| compound | case | functional | remark | result |
|---|---|---|---|---|
| a free-standing (-111) film of 5 cation layers cut from monoclinic (P21/c) Hf0.5Zr0.5O2 | Hf and Zr in alternate planes, with 2 H2O taken up on each face per 44 Å² cell | r²SCAN on r²SCAN+rVV10 geometries | not checked against measurements; sensitive to the arrangement of H | absolute electrostatic potential energy difference between the vacuum regions on either side of the slab 0.05 eV |
| freestanding (101)-oriented tetragonal ZrO2 (P42/nmc) thin film with a thickness of 3 cation layers | indexed on a 3.6 × 3.6 × 5.2 Å cell, with 4 H2O taken up on each face per 45 Å² cell | r²SCAN+rVV10 | not checked against measurements; sensitive to the arrangement of H | absolute electrostatic potential energy difference between the vacuum regions on either side of the slab 0.01 eV; Δ(E_vac − E_VBM) relative to the bare film (bulk VBM, mean of the two faces) -1.68 eV |
| isolated slab with 6 metal-atom layers built from bulk ferroelectric Pca21 HfO2 in the (100) orientation | polar axis c, with 1 NH3 taken up on each face per 25 Å² cell | r²SCAN+rVV10 | not checked against measurements; sensitive to the arrangement of H | absolute electrostatic potential energy difference between the vacuum regions on either side of the slab 1.22 eV; Δ(E_vac − E_VBM) relative to the bare film (bulk VBM, mean of the two faces) -1.91 eV |